diamond cubic silicon (Fd-3m), Ag-H pair (Ag$_{\mathrm{Si}}$–H$_{\mathrm{i}}$), charge 0, spin 1, about C3v symmetry, nucleus: Si with 4 Si at 2.35 to 2.36 Å, 5.8 Å from the atom with the most spin, mean of 6 alike
functional: DD-PBE0 on HSE06 geometries
remark: not fully relaxed
net spin within the atom's Voronoi cell: 0.015 electrons